DFT results

Q: What does HSE06 give for a (100)-oriented PdSi₃Sr surface (I4mm) (10.7 Å slab) (remark: doubtful: it includes the strain energy of another functional's geometry)?
A: The surface energy γ is 0.85 J/m².

Q: What does r²SCAN give for a (100)-oriented Nb₅W₂ surface (I4/mmm) (4.8 Å slab)?
A: The surface energy γ is 2.89 J/m².

Task: estimate the mBEEF result for a (010)-oriented Cl₃Li₂Tl surface (Immm) (5.1 Å slab) (remark: doubtful: it includes the strain energy of another functional's geometry).
Answer: surface energy γ 0.09 J/m²

Task: estimate the WC result for a (010)-oriented Ag₅Sn surface (Cmmm) (18.1 Å slab) (remark: doubtful: it includes the strain energy of another functional's geometry).
Answer: surface energy γ 1.20 J/m²

Q: What does PET-MAD-S 1.6 (machine-learned potential) give for a (100)-oriented Ag₂AuSe₄Si surface (I4̄2m) (11.5 Å slab)?
A: The surface energy γ is 0.28 J/m².

Q: What does SevenNet-l3i5 (machine-learned potential) give for a (101̄0)-oriented CuPt₃Y₂ surface (P6₃/mmc) (9.4 Å slab)?
A: The surface energy γ is 1.08 J/m².

Experimentally, Cu (Fm-3m) has a mean surface energy of 1.7 J/m² (approximate, solid-vapour).
Task: estimate the HSE06 result for the (10-11) surface of Cu (R-3m) (10.8 Å film) (remark: doubtful: it includes the strain energy of another functional's geometry).
Answer: surface energy γ 1.38 J/m²

Task: estimate the PET-OMat-S (machine-learned potential) result for a (001)-oriented GeKTe₃ surface (P1̄) (19.6 Å slab).
Answer: surface energy γ 0.16 J/m²

Task: estimate the WC result for a (101)-oriented Sb₂SiV₄ surface (I4/mcm) (6.3 Å slab) (remark: doubtful: it includes the strain energy of another functional's geometry).
Answer: surface energy γ 1.80 J/m²

Q: What does PBEsol give for the (100) surface of CaFeIrP2 (I-4m2) (5.8 Å film) (remark: doubtful: the cells may differ in a second way, such as a distortion that only some of them made, so their differences needn't come from the stated change)?
A: The surface energy γ is 1.69 J/m².

Task: estimate the HSE06 result for a (110)-oriented Al₄NiRh₅ surface (P4/mmm) (8.4 Å slab) (remark: doubtful: it includes the strain energy of another functional's geometry).
Answer: surface energy γ 2.03 J/m²

Q: What does r²SCAN give for the (101) surface of TaCo8 (I4/mmm) (9.6 Å film)?
A: The surface energy γ is 2.60 J/m².